Computed values

homogeneous gas-phase protolytic reaction between AlH(CH₃)₂ and CH₃SH producing AlH(CH₃S)(CH₃) and CH₄ / r2SCAN-D4//ωB97X-D3(BJ) (remark: the same calculation in ωB97M-V missed its lab check on activation energies) / activation enthalpy at 298 K relative to the separated reactants on the singlet surface: -12.5 kJ mol⁻¹
gas-phase protolysis Ti(NH2)2CpCl + NH3 → Ti(NH2)3Cp + HCl / PW6B95-D3(BJ)//ωB97X-D3(BJ) (remark: the same calculation in ωB97M-V missed its lab check on activation energies; the saddle lies below the separated products; a lower saddle may exist) / activation enthalpy at 298 K relative to the separated reactants on the singlet surface: 96.5 kJ mol⁻¹